Calculated properties

We ran DFT (r2SCAN) on Au3Ga2Bi2 [C2/m] and found that its ε″ (interband, 0.5 eV) is 58, its ε″ (interband, 0.75 eV) is 53, its ε″ (interband, 1 eV) is 60, its ε″ (interband, 1.25 eV) is 43, its ε″ (interband, 1.5 eV) is 34 and its ε″ (interband, 2 eV) is 23.
When Ni3Si (nickel silicide) [I4/mmm, #139] is calculated with DFT (r2SCAN), the plasma frequency ω_p is 5.31 eV, the root-mean-square Fermi velocity is 4.78 ×10⁵ m/s, the ρ_0λ product is 8.64 ×10⁻¹⁶ Ω m², the min. plasma freq. is 4.36 eV, the Drude plasma energy (maximum over directions) is 6.82 eV and the ρ × λ (best axis) is 5.27 ×10⁻¹⁶ Ω m².
We ran r2SCAN shifted to the HSE06 gap on Cm(OH)3 [P6_3/m, #176] and found that its long-wavelength index of refraction is 1.80, its electronic part of the relative permittivity (ε_el) is 3.25, its RI at 589 nm is 1.83, its double refraction at long wavelengths is 0.022, its birefringence at 589 nm is 0.026 and its ν_d is 54.
We ran r2SCAN+rVV10 on the Mössbauer signal from 119Sn nuclei in BiSnSe (bismuth tin selenide) [R3m, #160] and found that its average isomer shift relative to CaSnO3 or SnO2 is 3.40 mm/s.
When Rb4LaCe3Se8 [R-3m] is calculated with r2SCAN+rVV10, the first-neighbor distance r(Ce–Se) is 3.00 angstrom, the first-neighbor distance r(La–Se) is 3.02 angstrom and the first-neighbor distance r(Rb–Se) is 3.44 angstrom.
We ran r2SCAN+rVV10 on anti-K2NiF4-type Bi2Ca4O and found that its effective mass of electrons is 0.26 m_0.
When Ca3CeTh2P6 (calcium cerium thorium phosphide) [C2/m, #12] is calculated with r2SCAN+rVV10, the average Ca Bader charge is 1.46 e, the average Ce Bader charge is 1.73 e, the average Th Bader charge is 2.08 e and the average P Bader charge is -1.71 e.
When BaLaS2F [P4/nmm] is calculated with r2SCAN+rVV10, the formation energy is -3.0 eV atom⁻¹.
We ran r2SCAN+U on Na2BaNpCl8 [P2/m] and found that its formation energy is -2.2 eV atom⁻¹.
When Sc3Co7Ga2 [R-3m] is calculated with DFT (r2SCAN), the occupation n_3d per Sc atom is 1.9, the barycentre of the filled part of the Sc 3d band referenced to the Fermi energy is -2.13 eV, the occupation n_3d per Co atom is 7.8, the barycentre of the filled part of the Co 3d band referenced to the Fermi energy is -2.44 eV, the occupation n_4s per Ga atom is 1.2 and the barycentre of the filled part of the Ga 4s band referenced to the Fermi energy is -7.27 eV.
When CmHP4O12 [P-1, #2] is calculated with DFT (r2SCAN), the average Bader charge of Cm is 2.34 e, the average H Bader charge is 0.68 e, the average P Bader charge is 3.89 e and the average O Bader charge is -1.55 e.
When V3Co3Pt2 intermetallic [Pmmm, #47] is calculated with DFT (r2SCAN), the size of the spin moment per cobalt atom with spin-orbit interaction included is 1.52 μB and the total spin moment (SOC included) is 2.38 μB per formula unit.